Computed values

O_N in the TiN(111)–m-HfO2(001)–TiN(111) capacitor stack, located in the electrode at a distance of 3.5 Å from interface #1, CN = 6 (Ti), areal concentration 6.3×10¹³ cm⁻² by r²SCAN (remark: one site in one model; only its sign was checked against measurements) → change in the barrier to electrons at the gate electrode (positive when the effective work function goes up) -0.01 eV
O interstitial in a TiN(001)/monoclinic ZrO2(010)/TiN(001) stack, 2.1 Å from the outermost atomic plane of the electrode at interface 2, 9.2×10¹³ cm⁻² by r²SCAN (remark: one site in one model; the defect moves or rebonds away from this site; includes a wider rearrangement of the stack; only its sign was checked against measurements) → change in the barrier to electrons at the gate electrode (positive when the effective work function goes up) 0.13 eV
N on O's site in a stack of orthorhombic Hf0.5Zr0.5O2 between TiN(111) electrodes, 1.1 Å from the electrode's outer plane at interface 1, at a site bonded to 3 Ti + 1 Zr, 6.3×10¹³ per cm² by HSE (remark: one site in one model; the oxide holds a little charge at the Fermi level; run without spin; only its sign was checked against measurements) → change in the barrier to electrons at the gate electrode (positive when the effective work function goes up) -0.01 eV
interstitial O in a stack of monoclinic HfO2(010) between W(110) electrodes, 2.5 Å inside the electrode from interface 1, 9.4×10¹³ per cm² by HSE (remark: one site in one model; only its sign was checked against measurements) → change in the barrier to electrons at the gate electrode (positive when the effective work function goes up) 0.03 eV
N on O's site in a stack of amorphous Al2O3 between W(110) electrodes, 1.4 Å from the electrode's outer plane at interface 1, at a site bonded to 1 Al + 3 W, 8.8×10¹³ per cm² by LAK (remark: one site in one model; only its sign was checked against measurements) → change in the barrier to electrons at the gate electrode (positive when the effective work function goes up) 0.08 eV
Mo on Hf's site in a stack of monoclinic HfO2(010) between Mo(110) electrodes with 5.6 more O per nm², in m-HfO2, 3.2 Å from the outermost atomic plane of the electrode at interface 1, coordinated by 7 O, 9.4×10¹³ cm⁻² by HSE (remark: one site in one model; only its sign was checked against measurements) → change in the barrier to electrons at the gate electrode (positive when the effective work function goes up) 0.04 eV
N on O's site in a stack of orthorhombic Hf0.5Zr0.5O2 between W(001) electrodes with 6.0 more O per nm², at interface 1 in the electrode's terminating plane, bound to 1 W + 2 Zr, defect density 7.5×10¹³ per cm² by HSE (remark: one site in one model; the defect moves or rebonds away from this site; includes another atom's leaving its site; includes a wider rearrangement of the stack; only its sign was checked against measurements) → change in the barrier to electrons at the gate electrode (positive when the effective work function goes up) -0.16 eV
Ta vacancy in a stack of amorphous HfO2 between TaN(001) electrodes, at interface 1 in the electrode's terminating plane, bound to 5 N + 1 O, defect density 8.0×10¹³ per cm² by GGA-PBEsol (remark: one site in one model; the oxide holds a little charge at the Fermi level; only its sign was checked against measurements) → change in the barrier to electrons at the gate electrode (positive when the effective work function goes up) 0.08 eV
O vacancy in a Ti3AlC(001)/monoclinic HfO2(001)/Ti3AlC(001) stack, site coordinated to 1 Al and 2 Hf, 2.0 Å from the electrode's surface plane at interface 2, 7.5×10¹³ cm⁻² by r²SCAN (remark: one site in one model; only its sign was checked against measurements) → change in the barrier to electrons at the gate electrode (positive when the effective work function goes up) 0.09 eV
interstitial O in a stack of amorphous Al2O3 between Mo(110) electrodes, 3.8 Å from the electrode's outer plane at interface 1, in the amorphous Al2O3, 8.9×10¹³ per cm² by HSE (remark: one site in one model; includes another atom's leaving its site; includes a wider rearrangement of the stack; another form of the defect shifts it differently; only its sign was checked against measurements) → change in the barrier to electrons at the gate electrode (positive when the effective work function goes up) -0.02 eV